DFT results

According to rev-vdW-DF2, the band of the As-H stretch of AsH2 bonded to Si (2 modes per cell) at the reacting site after the step AsH3(g) → AsH2* + H* (at the two atoms of one dimer (bare Si and bare Si)) on clean (2 × 1) Si(001) surface (2.4 nm² cell) (remark: not checked against measurements; the product may have lower forms) has an infrared intensity I⊥ (per cell, field perpendicular to the surface plane) of 4.1 km/mol.
At the rev-vdW-DF2 level, the band of the antisymmetric Si-H stretch of SiH3 bonded to O (one mode per cell) at the reacting site after the step Hf-O-H* + SiH3(NiPr2) → Hf-O-SiH3* + HNiPr2 (earlier: HfCl4 binds at O-H and loses Cl as HCl, then H2O replaces the grafted group's Cl with OH, releasing HCl (three times)) on α-cristobalite SiO2(101) with a single-silanol density of 4.9 nm⁻² (1.6 nm² cell) (remark: not checked against measurements; the product may have lower forms) shows an infrared intensity I⊥ (per cell, field perpendicular to the surface plane) of 43 km/mol.
At the DFT (PBEsol) level, the band of the symmetric Si-H stretch of SiH2 bonded to I and N (one mode per cell) at the reacting site after the step N-H* + SiH2I2 → N-SiH2I* + HI on β-Si3N4(0001) with surface densities of 6.0 nm⁻² for NH2 and 6.0 nm⁻² for NH (1.5 nm² cell) (remark: not checked against measurements; the product may have lower forms) shows an infrared intensity I⊥ (per cell, field perpendicular to the surface plane) of 8.6 km/mol.